Calculated properties

crystal; space group; method; remark; result; observed
pyrargyrite (Ag3SbS3); R3c; DFT (r2SCAN); -; "maximum eigenvalue of the hole effective-mass tensor 0.94 m_0; energy separation between the highest and second-highest valence bands at the VBM k-point 1.26 eV; minimum CB to CB+1 separation ΔE_min around the CBM 0.45 eV; minimum splitting between the top two valence bands near the VBM 1.11 eV; averaged effective mass of the heavier carrier type (electron or hole) 0.53 m_0"; -
ZrCu4Ag; F-43m; isotropic Eliashberg theory in PBEsol; -; isotropic Eliashberg T_c 1.0 K; -
Zn3TeO6; R3; r²SCAN+rVV10, averaged at 300 K; -; ⟨m_h*⟩ 3.41 m_0; -
Au₂O₄Zn; C2/c; hybrid DFT (HSE06); -; calculated bandgap energy 2.7 eV; -
B₂Ba₃Hf₃O₁₂; P-62m; hybrid DFT (HSE06); -; calculated minimum vertical gap between the valence and conduction bands 5.45 eV; -
matlockite-type ClFSr; P4/nmm; r²SCAN, fully quasi-harmonic; -; mean linear thermal expansion coefficient at room temperature within the full quasi-harmonic approximation (r2SCAN) 24.5 ×10⁻⁶ K⁻¹; -
ε-NTi₂; P4₂/mnm; DFT (r2SCAN); -; "minimum eigenvalue of the electron-phonon resistivity tensor ρ_e-ph at room temperature 13.02 uOhm cm; ρ_max/ρ_min over crystal directions 2.91; phonon-limited resistivity at 77 K from the Ziman formula (r2SCAN) 1.48 uOhm cm; r2SCAN phonon-limited TCR at room temperature 0.45 % per K; Drude relaxation time at room temperature (r2SCAN) 13.6 fs; ħω_p (r²SCAN) 3.94 eV"; -
ILa₂Ru₂; R-3m; r²SCAN+rVV10; -; heat of formation -0.7 eV atom⁻¹; -
I₂NbSe₂; C2/m; HSE06 with spin-orbit coupling; -; calculated bandgap energy 1.6 eV; -
Mn₂S₄Sn; Cmmm; DFT (r2SCAN); -; volume 20 Å³ per atom; -
Na3AgBr4; Pm-3m; DFT (r2SCAN); without LO-TO splitting; highest optical phonon frequency at Γ 163 1/cm; -
GePtSe; P2₁3; r²SCAN+rVV10; -; "density 10.46 g/cc; energy relative to competing phases 21 meV per atom; atomisation energy per atom 4.90 eV atom⁻¹"; GePtSe (Pca21): density 10.57 g/cm³ (X-ray density)